r2SCAN ΔSCF on HSE06 geometries predicts that a Si atom (bonded to 2 O at 1.64 to 1.77 Å and 2 C at 1.86 to 1.88 Å; 3.2 Å from the defect's centre; 0.7 Å into the 4H-SiC from the interface) at a Si vacancy (charge +2; 0.7 Å into the 4H-SiC from the interface) in a stack of 4H-SiC(11-20)/SiO2 interface structure (remark: atoms' shifts narrowly missed their lab check; one small model of the interface; includes a wider rearrangement of the stack; atoms move off their sites; the frozen core made Si's shifts 12% too large in test molecules) has a core-level Si 2p binding-energy shift (relative to the same atom without the defect) of 2.10 eV.